bare CoSi2(111), ending in a Si-Co-Si trilayer, surface Co atom (bonded to 7 Si, and to S of the adsorbate; 0.3 Å below the adsorbate-free surface's top heavy atom) beside intact adsorbed EtSH, coverage 0.91 per nm²; r²SCAN on r²SCAN+rVV10 geometries; Co Bader charge (ground state) -0.66 e; Q_Bader of Co (final state, incl. core-hole charge) -0.45 e
Ru(0001) fully covered with fcc-site H, Co atom (in C3H2CoNO4; bonded to H, 3 C and N, and to Ru of the surface) of reacted Co(CO)3(NO) (turned into C3HCoNO4 (with H from the slab, on H and Ru)), coverage 0.99 × 10¹⁴ cm⁻²; r²SCAN on r²SCAN+rVV10 geometries (remark: other products may be lower); Co Bader charge (ground state) 0.66 e; Q_Bader of Co (final state, incl. core-hole charge) 0.50 e; increase in the adsorbate's Bader electron population with the core hole (an overestimate of the charge transfer) 0.89
bare Co(0001), surface Co atom (bonded to 9 Co, and to Cl and Mo of the adsorbate; 0.1 Å above the adsorbate-free surface's top heavy atom) beside reacted MoO2Cl2 (split into ClMoO2 (on Co) and Cl (on Co)), coverage 1.19 per nm²; r²SCAN on r²SCAN+rVV10 geometries (remark: other products may be lower); Co Bader charge (ground state) 0.11 e; Q_Bader of Co (final state, incl. core-hole charge) 0.00 e; ground-state spin moment localized on Co 1.85 μB; local spin moment of Co in the presence of the core hole 0.51 μB
NiSi (Pnma, no. 62), Co diffusing by the vacancy mechanism, Ni sublattice, paired with V_Ni, lattice parameters b < a < c; DFT (r2SCAN); q_Bader(Co) at the transition state -0.28 e; transition-state cobalt magnetic moment 1.06 μB; defect relaxation volume in the saddle-point configuration -1.8 Å^3; shortest Co-Si interatomic distance at the saddle point 2.11 Å; shortest Co-Ni interatomic distance at the saddle point 2.56 Å
WC (P-6m2, no. 187), Co incorporated on the C sublattice; DFT (r2SCAN); q_Bader(Co) -0.50 e; local magnetic moment on Co 0.0 μB; defect relaxation volume 8.5 Å^3; closest Co-W contact 2.22 Å; closest Co-C contact 2.47 Å
Ta2N (P-31m), Co migration by the interstitial mechanism; DFT (r2SCAN); cobalt Bader net charge in the minimum-energy state -1.21 e; magnetic moment of the cobalt atom in the minimum-energy configuration 0.0 μB; ground-state relaxation volume 10.7 Å^3; shortest Co-Ta distance in the lowest-energy state 2.30 Å; shortest Co-N distance in the lowest-energy state 2.57 Å
MoSi2 (I4/mmm), Co on Mo's site at the stacking fault on (110), with a shift of 1/4[1-11]; DFT (r2SCAN); cobalt Bader net charge at the nearest site to the fault plane -0.10 e; nearest-neighbor distance of Co on the site nearest the fault plane 2.51 Å; QTAIM charge of Co at a site remote from the fault -0.04 e; distance between Co and its closest neighboring atom, far from the fault 2.582 Å; relaxation volume Ω_rel in the bulk-like region distant from the fault -3.2 Å^3
bare W(110) surface, Co atom (in C6H5CoO; bonded to 6 C, and to 3 W of the surface) of reacted CoCp(CO)2 (split into C6H5CoO (on W) and CO (on W)), coverage 0.88 × 10¹⁴ cm⁻²; r²SCAN on r²SCAN+rVV10 geometries (remark: other products may be lower); Co Bader charge (ground state) 0.17 e; Q_Bader of Co (final state, incl. core-hole charge) 0.12 e; increase in the adsorbate's Bader electron population with the core hole (an overestimate of the charge transfer) 0.99
Ir (Fm-3m, no. 225), substitutional Co atom; DFT (r2SCAN); q_Bader(Co) 0.58 e; local magnetic moment on Co 2.00 μB; defect relaxation volume -2.4 Å^3; closest Co-Ir contact 2.70 Å
one Co atom on free-standing pristine monolayer 1T-PtSe2, where it lands; r²SCAN+rVV10; net atomic charge of Co from Bader analysis 0.53 e; shortest cobalt–selenium distance 2.40 Å; shortest cobalt–platinum distance 2.64 Å
interstitial Co in amorphous CaMgSi2O6, charge state q = 0, arithmetic mean over cells; DFT (r2SCAN) (remark: a learned potential made the glass; an electronic state is unsure); Co Bader charge, transition-state configuration of migration 0.32 e; transition-state total magnetic moment for migration 1 μB; shortest interatomic distance to Co at the migration transition state 1.91 Å; E_strain(TS) of the amorphous host, migration 1.25 eV
Co single atom + V_Se(top) in free-standing 1H-MoSe2 monolayer, adsorption from the upper side, relaxed; r²SCAN+rVV10; net atomic charge of Co from Bader analysis 0.14 e; Hirshfeld atomic spin moment, Co 1.78 μB; total spin magnetic moment 1 μB; shortest cobalt–molybdenum distance 2.49 Å
Al3Sc (Pm-3m), Co on Al's site; DFT (r2SCAN); q_Bader(Co) -1.06 e; local magnetic moment on Co 1.51 μB; defect relaxation volume -4.8 Å^3; closest Co-Al contact 2.77 Å; closest Co-Sc contact 2.90 Å
Ta2C (P-3m1), Co on Ta's site; DFT (r2SCAN); q_Bader(Co) 0.19 e; local magnetic moment on Co 1.54 μB; defect relaxation volume -4.4 Å^3; closest Co-C contact 2.13 Å
Co single atom on free-standing 1L h-BN with a 5-7-7-5 Stone-Wales defect, adsorbed from below; r²SCAN+rVV10 (remark: the atom heals the defect); net atomic charge of Co from Bader analysis 0.14 e; Hirshfeld atomic spin moment, Co 2.60 μB; total spin magnetic moment 3 μB; shortest cobalt–boron distance 2.01 Å
Mo2N (I4_1/amd, no. 141), interstitial Co atom; DFT (r2SCAN); q_Bader(Co) -0.69 e; local magnetic moment on Co 0.0 μB; defect relaxation volume 12.2 Å^3; closest Co-Mo contact 2.20 Å
Ta4N5 (I4/m), Co on Ta's site; DFT (r2SCAN); q_Bader(Co) 0.95 e; local magnetic moment on Co 2.00 μB; defect relaxation volume -1.0 Å^3; closest Co-N contact 2.06 Å
interstitial Co in amorphous TiO2, charge state q = +2, arithmetic mean over cells; DFT (r2SCAN) (remark: a learned potential made the glass; a saddle is unconfirmed); Co Bader charge, transition-state configuration of migration 1.32 e; transition-state total magnetic moment for migration 3 μB; shortest interatomic distance to Co at the migration transition state 1.85 Å; E_strain(TS) of the amorphous host, migration 2.29 eV
bare Rh(111) surface, Co atom (in C6H5CoO; bonded to 6 C, and to 2 Rh of the surface) of the adsorbed product of the step CoCp(CO)2 → Co(C5H5)(CO)* + CO*, coverage 1.01 × 10¹⁴ cm⁻²; r²SCAN on r²SCAN+rVV10 geometries (remark: the product may have lower forms); Co Bader charge (ground state) 0.55 e; Q_Bader of Co (final state, incl. core-hole charge) 0.39 e; increase in the adsorbate's Bader electron population with the core hole (an overestimate of the charge transfer) 1.07
NbB2 (P6/mmm, no. 191), interstitial Co diffusion; DFT (r2SCAN); q_Bader(Co) at the transition state -0.40 e; transition-state cobalt magnetic moment 0.0 μB; defect relaxation volume in the saddle-point configuration 16.4 Å^3; shortest Co-B interatomic distance at the saddle point 1.92 Å; shortest Co-Nb interatomic distance at the saddle point 2.06 Å
H/Si(100)-(2×1) (1 ML, one H per dimer atom), Co atom (in C5H5Co; bonded to 5 C, and to 3 Si of the surface) of the adsorbed product of the step Si-H* + CoCp2 → Si-Co(C5H5)* + CpH, coverage 0.85 × 10¹⁴ cm⁻²; r²SCAN on r²SCAN+rVV10 geometries (remark: the product may have lower forms); Co Bader charge (ground state) 0.06 e; Q_Bader of Co (final state, incl. core-hole charge) 0.03 e; ground-state spin moment localized on Co 0.98 μB; local spin moment of Co in the presence of the core hole 0.34 μB; increase in the adsorbate's Bader electron population with the core hole (an overestimate of the charge transfer) 0.72
interstitial Co in p-OSG (SiCOH), CH3/Si = 2/3, charge state q = +1, arithmetic mean over cells; DFT (r2SCAN) (remark: the glass is a bond-switching model); Bader charge of cobalt (Co) at the beginning of the diffusion hop 0.80 e; net magnetic moment (spin) before the hop 2 μB; dNN(Co) in the initial state of migration 1.99 Å; strain energy of the amorphous host at the initial state of the hop 0.66 eV
Ag (Fm-3m, no. 225), Co_Ag at the (111) CTB; DFT (r2SCAN) (remark: an electronic state is unsure); cobalt Bader net charge at the nearest site to the fault plane 0.31 e; nearest-neighbor distance of Co on the site nearest the fault plane 2.854 Å; QTAIM charge of Co at a site remote from the fault 0.32 e; distance between Co and its closest neighboring atom, far from the fault 2.859 Å; relaxation volume Ω_rel in the bulk-like region distant from the fault -4.4 Å^3
RuAl (Pm-3m, no. 221), Co incorporated on the Al sublattice; DFT (r2SCAN); q_Bader(Co) 0.32 e; local magnetic moment on Co 2.12 μB; defect relaxation volume -1.2 Å^3; closest Co-Ru contact 2.55 Å; closest Co-Al contact 3.00 Å
interstitial Co in amorphous GeSe2, q = +1, ensemble mean over amorphous models, lowest-energy site in each; DFT (r2SCAN) (remark: a learned potential made the glass; the guest binds to a flaw of the glass in some cells); net atomic charge of Co from Bader analysis 0.55 e; total spin magnetic moment 2 μB
an extra Co atom in amorphous HfO2, charge 0, mean over cells; DFT (r2SCAN) (remark: a learned potential made the glass); Co Bader charge, transition-state configuration of migration 0.37 e; transition-state total magnetic moment for migration 1 μB; shortest interatomic distance to Co at the migration transition state 1.93 Å; E_strain(TS) of the amorphous host, migration 1.05 eV
interstitial Co in amorphous InGaZnO4, q = +3, ensemble mean over amorphous models, lowest-energy site in each; DFT (r2SCAN) (remark: a learned potential made the glass); net atomic charge of Co from Bader analysis 1.56 e; total spin magnetic moment 2.7 μB
TaB2 (P6/mmm), Co on Ta's site; DFT (r2SCAN); q_Bader(Co) 0.23 e; local magnetic moment on Co 0.0 μB; defect relaxation volume -0.8 Å^3; closest Co-B contact 2.02 Å
Ti2AlC (P6_3/mmc, no. 194), Co diffusing by the vacancy mechanism, on the Al sublattice, in a pair with one Al vacancy; DFT (r2SCAN); cobalt Bader net charge in the minimum-energy state -1.64 e; magnetic moment of the cobalt atom in the minimum-energy configuration 1.52 μB; ground-state relaxation volume -3.1 Å^3; shortest Co-Al distance in the lowest-energy state 2.50 Å; shortest Co-Ti distance in the lowest-energy state 2.71 Å
one Co atom on free-standing pristine monolayer WSe2 in the 1H phase, under 4% biaxial tension, where the atom settles on the sheet; r²SCAN+rVV10; net atomic charge of Co from Bader analysis 0.36 e; Hirshfeld atomic spin moment, Co 1.25 μB; total spin magnetic moment 1 μB; shortest cobalt–selenium distance 2.25 Å; shortest cobalt–tungsten distance 2.50 Å
Nb2N (P-31m, no. 162), Co diffusing by the vacancy mechanism, on the Nb sublattice, in a pair with one Nb vacancy; DFT (r2SCAN); q_Bader(Co) at the transition state 0.12 e; transition-state cobalt magnetic moment 1.64 μB; defect relaxation volume in the saddle-point configuration -7.1 Å^3; shortest Co-N interatomic distance at the saddle point 2.08 Å; shortest Co-Nb interatomic distance at the saddle point 2.55 Å